Computed values

According to GGA-PBE, zinc blende MgSe has a largest normal-mode wavenumber at the simulation cell's Brillouin-zone center of 308.9 cm-1.

Experimentally, AlN (P63mc) has an ionisation energy of 9.5 eV (air-exposed epitaxial film, unchanged after sputter and anneal, synchrotron ARUPS). According to r²SCAN, rock salt AlN (001) (6.1 Å film) has an ionization potential of 5.01 eV.